Computed values

| formula | symmetry | theory | result |
|---|---|---|---|
| K4NaCuO2Se | P4/mmm | r²SCAN+rVV10 shifted to the HSE06 gap | ordinary refractive index at 589 nm 1.82; refractive index nc at 589 nm 1.85 |
| Tl2AgGdI6 | P-3 | r²SCAN+rVV10 | spontaneous magnetization 0.20 T |
| Zr2AuZn | Amm2 | r2SCAN meta-GGA | ħω_p (intraband, unscreened) 3.59 eV; smallest principal Drude plasma energy ħω_p 2.40 eV; lowest plasmon energy ħω_pl 14.32 eV; plasmonic figure of merit −ε′/ε″ at 633 nm 0.18; fraction of incident sunlight absorbed by an opaque specimen 43 %; fraction of daylight transmitted by a 10-nm-thick film 31 % |
| MoFe2Rh5 | I4/mmm | r2SCAN meta-GGA | real part ε1 of the complex permittivity for 633 nm light -13; ε″(633 nm) 56 |
| La3BeInS7 | P6_3 | r2SCAN meta-GGA | m* of holes parallel to the (001) plane 1.7 mₑ; mh* along c 1.8 mₑ |
| Ba3CaTiWO9 | P6_3mc | r2SCAN meta-GGA | Ti–O nearest-neighbor distance 1.82 Å; W–O nearest-neighbor distance 1.87 Å; Ca–O nearest-neighbor distance 2.24 Å; Ba–O nearest-neighbor distance 2.87 Å |
| Zr2MnIr3Si4 | P-4m2 | r2SCAN meta-GGA | magnetic moment 0.0 μB/atom |
| LaYCr2C3 | Cm | r2SCAN meta-GGA | d ln M/d ln V 5.19; bulk modulus B 132 GPa |
| Sc2TiCo3 | Cmmm | r2SCAN meta-GGA | ρλ along the worst axis 17.8 ×10⁻¹⁶ Ω m²; spin polarization of the current 68 % |
| TlCaVCl6 | P312 | r²SCAN+U+rVV10 | spontaneous magnetization 0.089 T |
| YbHgPb | P6_3/mmc | r2SCAN meta-GGA | real part ε1 of the complex permittivity for 633 nm light -8.6; ε″(633 nm) 18 |
| Ta2P | Pnnm | r2SCAN meta-GGA | N(EF) with SOC 0.39 per eV per atom; cohesive energy Ec including the spin-orbit interaction 6.96 eV per atom |
| Ti4Ir2Pd3 | C2/m | r2SCAN meta-GGA | modulus of elasticity in shear 50.5 GPa; modulus of elasticity in tension 139 GPa; Poisson's ratio 0.38; theoretical density 10.9 g/cm3; bulk modulus B 191 GPa; elastic anisotropy index Aᵁ 2.5 |
| Ca8Al2Ge | Immm | r2SCAN meta-GGA | m(Ge) -0.04 μB |
| RhPtGe2 | Pmn2_1 | r2SCAN meta-GGA | Rh 4d PDOS at EF (states/eV/Rh atom) 0.18; Pt 5d PDOS at EF (states/eV/Pt atom) 0.083; Ge 4s PDOS at EF (states/eV/Ge atom) 0.023; Ge 4p PDOS at EF (states/eV/Ge atom) 0.11 |
| KScGe2Cl8 | P-1 | HSE06 hybrid DFT | calculated band gap 4.2 eV |
| Na2PbTeSe | Cmcm | r²SCAN+rVV10 shifted to the HSE06 gap | index of refraction for a-polarized light (589 nm) 4.12; refractive index along the b axis at 589 nm 2.81; refractive index nc at 589 nm 3.71 |
| Na2UPu2S6 | C2/m | r²SCAN+rVV10 | magnitude of the spin contribution to the uranium magnetic moment in the presence of SOC 1.82 μB; magnitude of the spin contribution to the plutonium magnetic moment in the presence of SOC 4.53 μB; total spin magnetic moment with spin-orbit coupling 11.60 μB per formula unit |
| C36H30Cl4O2P2Ti | P-1 | r²SCAN+rVV10 | electric field gradient Vzz at Ti -3.68 ×10²¹ V/m²; (Vxx − Vyy)/Vzz at the Ti site 0.10; magnitude of CQ(Ti) 22.0 MHz; position of the highest-frequency peak in the titanium NQR spectrum 4.70 MHz; electric field gradient Vzz at P 4.18 ×10²¹ V/m²; (Vxx − Vyy)/Vzz at the P site 0.04 |
| Mg8CoSn2 | C2/m | r2SCAN meta-GGA | enthalpy of formation 0.0 eV per atom |
| YFe3Si2 | P6_3/mmc | r2SCAN meta-GGA | σ_abs/V for a small spherical nanoparticle in water at λ = 400–700 nm 18 μm²/μm³; σ_abs/V for a small spherical nanoparticle in water at λ = 700–1350 nm 6.0 μm²/μm³ |
| LaZn2Al3 | C2/m | r2SCAN meta-GGA | ρλ along the worst axis 43.0 ×10⁻¹⁶ Ω m² |
| TlWSbO6 | Ima2 | r2SCAN meta-GGA | mean atoms-in-molecules (AIM) charge on Tl 0.86 e; mean atoms-in-molecules (AIM) charge on W 3.16 e; mean atoms-in-molecules (AIM) charge on Sb 3.16 e; mean atoms-in-molecules (AIM) charge on O -1.20 e |
| C13H12N4O2S2 | P-1 | r²SCAN+rVV10 | 2p-projected electron count per N site in the occupied bands 3.4; band center ε_2p − E_VBM of occupied N states -4.05 eV; 3p-projected electron count per S site in the occupied bands 3.8; band center ε_3p − E_VBM of occupied S states -3.58 eV |
| MgTiNiCu | F-43m | r2SCAN meta-GGA | volume 14 Å³ per atom |
| Pd2Pt3Al3 | Immm | r2SCAN meta-GGA | mean atoms-in-molecules (AIM) charge on Pd -0.65 e; mean atoms-in-molecules (AIM) charge on Pt -1.69 e; mean atoms-in-molecules (AIM) charge on Al 2.12 e |
| Ra2SrV2O8 | R3m | HSE06 hybrid DFT | calculated band gap 5.3 eV |
| Na2Hf(BO3)2 | R-3 | r2SCAN meta-GGA | 5d-projected electron count per Hf site in the occupied bands 1.7; band center ε_5d − E_VBM of occupied Hf states -3.51 eV; 2p-projected electron count per B site in the occupied bands 1.0; band center ε_2p − E_VBM of occupied B states -4.22 eV; 2p-projected electron count per O site in the occupied bands 5.0; band center ε_2p − E_VBM of occupied O states -2.48 eV |
| matlockite-type calcium hydride chloride | - | r2SCAN meta-GGA | electric field gradient Vzz at Ca 0.98 ×10²¹ V/m²; (Vxx − Vyy)/Vzz at the Ca site 0.00; magnitude of CQ(Ca) 0.963 MHz; position of the highest-frequency peak in the calcium NQR spectrum 0.206 MHz; electric field gradient Vzz at H 0.02 ×10²¹ V/m²; (Vxx − Vyy)/Vzz at the H site 0.00 |
| Rb2NaTaS4 | P-1 | r²SCAN+rVV10 | volume 29 Å³ per atom |
| LaHf2Zn9 | R-3m | r2SCAN meta-GGA | volume 17 Å³ per atom |
| Sr5FeMo4O15 | P1 | r²SCAN+U shifted to the HSE06 gap | principal index of refraction at λ = 589 nm with vibration direction 34° from c 2.01; refractive index for 589 nm light polarised at an angle of 8° to the a-axis 2.79; principal refractive index at 589 nm (40° from b) 3.26 |